Calculated properties

* La2WO6 (space group P212121), +2% uniaxial strain along [010], other dimensions held: DFT-r2SCAN computed minimum vertical band gap 3.758 eV